First-principles data

EtSH adsorbed on bare anatase TiO2(101) (adsorbed without dissociation, 0.86/nm²) was studied in r²SCAN+rVV10, where its surface preparation energy (distortion to the adsorption geometry) equals 0.15 eV, its adsorbate strain energy (distortion/interaction analysis) equals 0.03 eV, its interaction term of the adsorption energy, with adsorbate and surface in their deformed geometries equals -1.20 eV and its nonlocal correlation contribution to the adsorption energy (dispersion) equals -0.29 eV.
Within r²SCAN+rVV10, HfCl4 adsorbed on hydroxylated monoclinic HfO2(-111), with 2.3 terminal OH and 2.3 bridging OH per nm² (coverage 0.76 per nm², intact) (remark: partly dissociated, with a bond stretched by over 18%; at best metastable, as a reacted form is lower in r2SCAN+rVV10; a bond of the surface opens) is found to have a surface preparation energy (distortion to the adsorption geometry) of 2.78 eV, an adsorbate strain energy (distortion/interaction analysis) of 3.35 eV, an interaction term of the adsorption energy, with adsorbate and surface in their deformed geometries of -9.31 eV, a nonlocal correlation contribution to the adsorption energy (dispersion) of -0.61 eV, an adsorption-induced change in zero-point energy of 0.03 eV and a highest harmonic ν̃ of the adsorbate of 359 cm⁻¹.
Within r²SCAN+rVV10, RuCp2 adsorbed on Si(111), with one H on each top Si atom (adsorbed without dissociation, 0.87/nm²) is found to have a surface preparation energy (distortion to the adsorption geometry) of 0.00 eV, an adsorbate strain energy (distortion/interaction analysis) of 0.00 eV, an interaction term of the adsorption energy, with adsorbate and surface in their deformed geometries of -0.39 eV and a nonlocal correlation contribution to the adsorption energy (dispersion) of -0.34 eV.
Within r²SCAN+rVV10, butanal adsorbed on amorphous Si3N4 with 4.3 NH2 and 4.3 NH per nm² (adsorbed without dissociation, 0.86/nm²) (remark: one small patch, and a learned potential made the glass; the surface is metastable, as it has a lower form; at best metastable, as a reacted form is lower in r2SCAN+rVV10) is found to have a surface preparation energy (distortion to the adsorption geometry) of 1.45 eV, an adsorbate strain energy (distortion/interaction analysis) of 1.88 eV, an interaction term of the adsorption energy, with adsorbate and surface in their deformed geometries of -4.13 eV and a nonlocal correlation contribution to the adsorption energy (dispersion) of -0.38 eV.